Calculated properties

DFT (r2SCAN) predicts that Sr5Fe5O14 (space group C2/m) has a largest atomic moment of 3.52 μB, a magnetisation of 0.00 T, a size of the spin polarisation at Fermi level of 0.00 % and a lead of parallel spins over the best other order of -102 meV per magnetic atom.
DFT (r2SCAN) predicts that Y₃MnNi₈ (space group R3m) has a largest atomic moment of 3.55 μB, a magnetisation of 0.34 T, a size of the spin polarisation at Fermi level of 41 % and a lead of parallel spins over the best other order of 10 meV per magnetic atom.
r²SCAN+U predicts that BaSr3Ca4Co4(PO4)8 (space group P1) has a largest atomic moment of 2.59 μB, a magnetisation of 0.00 T and a lead of parallel spins over the best other order of -2 meV per magnetic atom.
DFT (r2SCAN) gives Fe2Co5Sn (space group Pbam) a largest atomic moment of 3.05 μB, a magnetisation of 1.68 T, a size of the spin polarisation at Fermi level of 55 % and a lead of parallel spins over the best other order of 142 meV per magnetic atom.
r²SCAN+rVV10 gives Fe5B6 (space group Cmmm) a largest atomic moment of 1.88 μB, a magnetisation of 1.22 T, a size of the spin polarisation at Fermi level of 45 % and a lead of parallel spins over the best other order of 8 meV per magnetic atom.
DFT (r2SCAN) gives Sr₆Ru₃O₁₄ (space group P3) (remark: the magnetic order is undecided) a largest atomic moment of 1.55 μB, a magnetisation of 0.00 T and a lead of parallel spins over the best other order of -10 meV per magnetic atom.
DFT (r2SCAN) predicts that ZrCoCd (space group Cmcm) has a largest atomic moment of 1.17 μB, a magnetisation of 0.00 T, a size of the spin polarisation at Fermi level of 0.00 % and a lead of parallel spins over the best other order of -6 meV per magnetic atom.
OFR2 predicts that Ni₆AlSi (space group P4/mmm) has a largest atomic moment of 0.22 μB, a magnetisation of 0.15 T, a size of the spin polarisation at Fermi level of 70 % and a lead of parallel spins over the best other order of 5 meV per magnetic atom.